r2SCAN run on amorphous InGaZnO4 (cooled at 270 K/ps), In atom (bonded to 5 O; 3.99 Å from the defect) at interstitial H (charge -1; as H on metal; nearest metals Ga at 1.6 Å, Zn at 2.3 Å, Zn at 2.5 Å, In at 3.1 Å and Ga at 3.1 Å) (remark: not checked against measurements; a learned potential made the glass; usually not the lowest form at this charge; without the cell's charged background, about 0.2 eV higher per unit of positive charge; with the core hole its sign may differ) finished: initial-state ΔBE(In 1s) vs. the In mean in the defect-free film = 0.41 eV, defect-induced initial-state shift in the In 1s binding energy of the same atom = 0.00 eV
r2SCAN run on amorphous In-Ga-Zn-O (In:Ga:Zn = 10:1:1), In atom (bonded to 5 O; 2.26 Å from the defect) at an O vacancy holding one H (charge -1; as H on metal; the missing O was bonded to 3 In and 1 Zn; nearest metals In at 1.7 Å, In at 2.0 Å, In at 2.3 Å, In at 3.5 Å and In at 3.9 Å) (remark: not checked against measurements; a learned potential made the glass; it may ionize in a larger cell; metals trap two of the electrons, and in HSE06 such forms are almost never as stable as charge +1; without the cell's charged background, about 0.2 eV higher per unit of positive charge; with the core hole its sign may differ) finished: initial-state ΔBE(In 1s) vs. the In mean in the defect-free film = 0.13 eV, defect-induced initial-state shift in the In 1s binding energy of the same atom = 0.32 eV
r2SCAN run on amorphous In-Ga-Zn oxide (In:Ga:Zn = 3:1:1), In atom (bonded to 5 O; 3.89 Å from the defect) at interstitial H (charge +1; as a hydroxyl; nearest metals In at 2.6 Å, In at 2.7 Å, Zn at 2.9 Å, In at 2.9 Å and In at 3.1 Å) (remark: not checked against measurements; a learned potential made the glass; without the cell's charged background, about 0.2 eV higher per unit of positive charge; with the core hole its sign may differ) finished: initial-state ΔBE(In 1s) vs. the In mean in the defect-free film = 0.21 eV, defect-induced initial-state shift in the In 1s binding energy of the same atom = 0.11 eV
r2SCAN run on amorphous oxide of In and Zn in the atomic ratio 1:1, In atom (bonded to 5 O; to 6 O without the defect; 2.61 Å from the defect) at an O vacancy (charge 0; the missing O was bonded to 2 In and 3 Zn; nearest metals Zn at 1.7 Å, In at 2.0 Å, Zn at 2.2 Å, Zn at 2.6 Å and In at 2.6 Å) (remark: not checked against measurements; a learned potential made the glass; with the core hole its sign may differ) finished: initial-state ΔBE(In 1s) vs. the In mean in the defect-free film = -0.05 eV, defect-induced initial-state shift in the In 1s binding energy of the same atom = 0.29 eV
r2SCAN run on amorphous In2O3, In atom (neighbours O at 2.09, 2.23, 2.24, 2.34 and 2.58 Å; H at 1.83 Å; nearest metal In at 3.19 Å; 1.83 Å from the defect) at an O vacancy holding one H (charge -1; as H on metal; the missing O was bonded to 3 In; nearest metals In at 1.4 Å, In at 1.9 Å, In at 2.3 Å, In at 3.1 Å and In at 3.8 Å) (remark: not checked against measurements; a learned potential made the glass; metals trap two of the electrons, and in HSE06 such forms are almost never as stable as charge +1; without the cell's charged background, about 0.2 eV higher per unit of positive charge; with the core hole its sign may differ) finished: initial-state ΔBE(In 1s) vs. the In mean in the defect-free film = 0.43 eV, defect-induced initial-state shift in the In 1s binding energy of the same atom = 0.22 eV
r2SCAN run on amorphous In-Ga-Zn-O (In:Ga:Zn = 1:1:4), In atom (bonded to 5 O; to 6 O without the defect; 3.77 Å from the defect) at interstitial H (charge -1; as H on metal; nearest metals Zn at 1.6 Å, Zn at 1.7 Å, Zn at 2.9 Å, Ga at 3.2 Å and In at 3.5 Å) (remark: not checked against measurements; a learned potential made the glass; usually not the lowest form at this charge; includes a lasting rearrangement of the glass; without the cell's charged background, about 0.2 eV higher per unit of positive charge; with the core hole its sign may differ) finished: initial-state ΔBE(In 1s) vs. the In mean in the defect-free film = 0.06 eV, defect-induced initial-state shift in the In 1s binding energy of the same atom = 0.03 eV
r2SCAN run on amorphous In-Ga-Zn-O (In:Ga:Zn = 3:1:2), In atom (bonded to 6 O; 3.16 Å from the defect) at interstitial H (charge -1; as H on metal; nearest metals Zn at 1.6 Å, In at 2.1 Å, Zn at 2.6 Å, Zn at 2.7 Å and Zn at 3.1 Å) (remark: not checked against measurements; a learned potential made the glass; usually not the lowest form at this charge; without the cell's charged background, about 0.2 eV higher per unit of positive charge; with the core hole its sign may differ) finished: initial-state ΔBE(In 1s) vs. the In mean in the defect-free film = -0.25 eV, defect-induced initial-state shift in the In 1s binding energy of the same atom = 0.06 eV
r2SCAN run on amorphous In-Ga-Zn-O (In:Ga:Zn = 4:2:3), In atom (bonded to 6 O; 3.92 Å from the defect) at interstitial H (charge +1; as a hydroxyl; nearest metals In at 2.6 Å, In at 2.7 Å, Zn at 2.9 Å, In at 3.2 Å and In at 3.3 Å) (remark: not checked against measurements; a learned potential made the glass; without the cell's charged background, about 0.2 eV higher per unit of positive charge; with the core hole its sign may differ) finished: initial-state ΔBE(In 1s) vs. the In mean in the defect-free film = -0.01 eV, defect-induced initial-state shift in the In 1s binding energy of the same atom = -0.01 eV
r2SCAN run on amorphous In-Ga-Zn oxide (In:Ga:Zn = 2:1:1), In atom (bonded to 6 O; 2.62 Å from the defect) at interstitial H (charge +1; as a hydroxyl; nearest metals In at 2.6 Å, In at 2.7 Å, In at 2.7 Å, Zn at 2.8 Å and Ga at 3.2 Å) (remark: not checked against measurements; a learned potential made the glass; without the cell's charged background, about 0.2 eV higher per unit of positive charge; with the core hole its sign may differ) finished: initial-state ΔBE(In 1s) vs. the In mean in the defect-free film = 0.12 eV, defect-induced initial-state shift in the In 1s binding energy of the same atom = 0.37 eV
r2SCAN run on amorphous In-Ga-Zn-O (In:Ga:Zn = 5:1:3), In atom (bonded to 5 O; 3.90 Å from the defect) at interstitial H (charge +1; as a hydroxyl; nearest metals Zn at 2.4 Å, In at 2.7 Å, In at 2.9 Å, In at 2.9 Å and In at 2.9 Å) (remark: not checked against measurements; a learned potential made the glass; includes a lasting rearrangement of the glass; without the cell's charged background, about 0.2 eV higher per unit of positive charge; with the core hole its sign may differ) finished: initial-state ΔBE(In 1s) vs. the In mean in the defect-free film = -0.01 eV, defect-induced initial-state shift in the In 1s binding energy of the same atom = -0.26 eV
r2SCAN run on amorphous In-Ga-Zn-O (In:Ga:Zn = 2:2:1), In atom (bonded to 5 O; 3.01 Å from the defect) at interstitial H (charge -1; as a hydroxyl; nearest metals Zn at 2.5 Å, In at 2.6 Å, In at 2.6 Å, Zn at 2.9 Å and Ga at 3.0 Å) (remark: not checked against measurements; a learned potential made the glass; metals trap two of the electrons, and in HSE06 such forms are almost never as stable as charge +1; includes a lasting rearrangement of the glass; without the cell's charged background, about 0.2 eV higher per unit of positive charge; with the core hole its sign may differ) finished: initial-state ΔBE(In 1s) vs. the In mean in the defect-free film = 0.07 eV, defect-induced initial-state shift in the In 1s binding energy of the same atom = 0.25 eV
r2SCAN run on amorphous oxide of In and Ga in the atomic ratio 2:1, In atom (bonded to 5 O; 2.91 Å from the defect) at interstitial H (charge -1; as a hydroxyl; nearest metals In at 2.5 Å, Ga at 2.5 Å, In at 2.6 Å, In at 2.6 Å and In at 2.9 Å) (remark: not checked against measurements; a learned potential made the glass; it may ionize in a larger cell; metals trap two of the electrons, and in HSE06 such forms are almost never as stable as charge +1; includes a lasting rearrangement of the glass; without the cell's charged background, about 0.2 eV higher per unit of positive charge; with the core hole its sign may differ) finished: initial-state ΔBE(In 1s) vs. the In mean in the defect-free film = -0.05 eV, defect-induced initial-state shift in the In 1s binding energy of the same atom = 0.08 eV
r2SCAN run on amorphous In-Ga-Zn-O (In:Ga:Zn = 2:3:1), In atom (neighbours O at 2.07, 2.09, 2.18 and 2.27 Å; H at 1.79 Å; nearest metal Ga at 3.04 Å; 1.79 Å from the defect) at interstitial H (charge -1; as H on metal; nearest metals In at 1.8 Å, In at 2.1 Å, Ga at 2.9 Å, In at 3.0 Å and Ga at 3.4 Å) (remark: not checked against measurements; a learned potential made the glass; usually not the lowest form at this charge; without the cell's charged background, about 0.2 eV higher per unit of positive charge; with the core hole its sign may differ) finished: initial-state ΔBE(In 1s) vs. the In mean in the defect-free film = -0.24 eV, defect-induced initial-state shift in the In 1s binding energy of the same atom = -0.24 eV
r2SCAN run on amorphous In-Ga oxide (In:Ga = 1:1), In atom (with a share of the trapped electrons; neighbours O at 2.07, 2.13, 2.20 and 2.22 Å; nearest metal Ga at 2.99 Å; 1.97 Å from the defect) at an O vacancy (charge 0; the missing O was bonded to 3 In; nearest metals In at 1.8 Å, In at 2.0 Å, In at 2.0 Å, Ga at 3.2 Å and In at 3.6 Å) (remark: not checked against measurements; a learned potential made the glass; with the core hole its sign may differ) finished: initial-state ΔBE(In 1s) vs. the In mean in the defect-free film = 0.68 eV, defect-induced initial-state shift in the In 1s binding energy of the same atom = 0.43 eV
r2SCAN run on amorphous In-Ga oxide (In:Ga = 3:1), In atom (bonded to 4 O; to 5 O without the defect; 2.23 Å from the defect) at an O vacancy (charge 0; the missing O was bonded to 2 In and 1 Ga; nearest metals Ga at 1.6 Å, In at 2.0 Å, In at 2.2 Å, Ga at 3.0 Å and In at 3.5 Å) (remark: not checked against measurements; a learned potential made the glass; with the core hole its sign may differ) finished: initial-state ΔBE(In 1s) vs. the In mean in the defect-free film = 0.58 eV, defect-induced initial-state shift in the In 1s binding energy of the same atom = 0.42 eV
r2SCAN run on amorphous In-Ga-Zn-O (In:Ga:Zn = 4:1:1), In atom (bonded to 5 O and 1 H; to 6 O without the defect; 2.07 Å from the defect) at an O vacancy holding two H (charge +2; as one H on metal and a hydroxyl; the missing O was bonded to 3 In and 1 Zn; nearest metals Zn at 1.9 Å, In at 2.1 Å, In at 2.2 Å, In at 2.4 Å and In at 3.6 Å) (remark: not checked against measurements; a learned potential made the glass; without the cell's charged background, about 0.2 eV higher per unit of positive charge; with the core hole its sign may differ) finished: initial-state ΔBE(In 1s) vs. the In mean in the defect-free film = -0.32 eV, defect-induced initial-state shift in the In 1s binding energy of the same atom = 0.48 eV
r2SCAN run on amorphous In-Ga-Zn-O (In:Ga:Zn = 2:1:2), In atom (bonded to 5 O; to 6 O without the defect; 2.39 Å from the defect) at an O vacancy holding one H (charge +1; as H on metal; the missing O was bonded to 3 In and 1 Zn; nearest metals Zn at 1.8 Å, In at 2.2 Å, In at 2.4 Å, In at 2.6 Å and In at 3.2 Å) (remark: not checked against measurements; a learned potential made the glass; without the cell's charged background, about 0.2 eV higher per unit of positive charge; with the core hole its sign may differ) finished: initial-state ΔBE(In 1s) vs. the In mean in the defect-free film = -0.13 eV, defect-induced initial-state shift in the In 1s binding energy of the same atom = 0.32 eV
r2SCAN run on amorphous oxide of In and Ga in the atomic ratio 1:5, In atom (with a share of the trapped electrons; neighbours O at 2.18, 2.18, 2.45 and 2.53 Å; nearest metal Ga at 2.67 Å; 3.57 Å from the defect) at interstitial H (charge -1; as a hydroxyl; nearest metals Ga at 2.5 Å, Ga at 2.5 Å, Ga at 2.7 Å, Ga at 3.0 Å and Ga at 3.1 Å) (remark: not checked against measurements; a learned potential made the glass; metals trap two of the electrons, and in HSE06 such forms are almost never as stable as charge +1; includes a lasting rearrangement of the glass; without the cell's charged background, about 0.2 eV higher per unit of positive charge; with the core hole its sign may differ) finished: initial-state ΔBE(In 1s) vs. the In mean in the defect-free film = 0.04 eV, defect-induced initial-state shift in the In 1s binding energy of the same atom = 0.04 eV
r2SCAN run on amorphous In-Ga-Zn-O (In:Ga:Zn = 1:1:2), In atom (bonded to 6 O; 3.62 Å from the defect) at an O vacancy (charge 0; the missing O was bonded to 1 Ga and 3 Zn; nearest metals Ga at 1.4 Å, Zn at 1.7 Å, Zn at 2.0 Å, Zn at 2.2 Å and In at 2.9 Å) (remark: not checked against measurements; a learned potential made the glass; with the core hole its sign may differ) finished: initial-state ΔBE(In 1s) vs. the In mean in the defect-free film = -0.30 eV, defect-induced initial-state shift in the In 1s binding energy of the same atom = 0.01 eV
r2SCAN run on amorphous In-Ga-Zn-O (In:Ga:Zn = 1:3:2), In atom (bonded to 6 O; 3.44 Å from the defect) at interstitial H (charge +1; as a hydroxyl; nearest metals Ga at 2.3 Å, Zn at 2.7 Å, In at 2.7 Å, Ga at 2.9 Å and In at 2.9 Å) (remark: not checked against measurements; a learned potential made the glass; without the cell's charged background, about 0.2 eV higher per unit of positive charge; with the core hole its sign may differ) finished: initial-state ΔBE(In 1s) vs. the In mean in the defect-free film = -0.08 eV, defect-induced initial-state shift in the In 1s binding energy of the same atom = -0.02 eV
r2SCAN run on amorphous oxide of In and Zn in the atomic ratio 1:2, In atom (bonded to 6 O; to 5 O without the defect; 2.41 Å from the defect) at interstitial H (charge +1; as a hydroxyl; nearest metals Zn at 2.3 Å, Zn at 2.4 Å, In at 2.4 Å, Zn at 2.4 Å and In at 2.8 Å) (remark: not checked against measurements; a learned potential made the glass; without the cell's charged background, about 0.2 eV higher per unit of positive charge; with the core hole its sign may differ) finished: initial-state ΔBE(In 1s) vs. the In mean in the defect-free film = 0.08 eV, defect-induced initial-state shift in the In 1s binding energy of the same atom = 0.27 eV
r2SCAN run on amorphous In-Ga-Zn-O (In:Ga:Zn = 3:2:1), In atom (bonded to 6 O; to 5 O without the defect; 2.81 Å from the defect) at an O vacancy (charge +2; the missing O was bonded to 3 In and 1 Ga; nearest metals Ga at 2.1 Å, In at 2.3 Å, In at 2.4 Å, In at 2.8 Å and Zn at 2.9 Å) (remark: not checked against measurements; a learned potential made the glass; includes a lasting rearrangement of the glass; without the cell's charged background, about 0.2 eV higher per unit of positive charge; with the core hole its sign may differ) finished: initial-state ΔBE(In 1s) vs. the In mean in the defect-free film = -0.07 eV, defect-induced initial-state shift in the In 1s binding energy of the same atom = -0.27 eV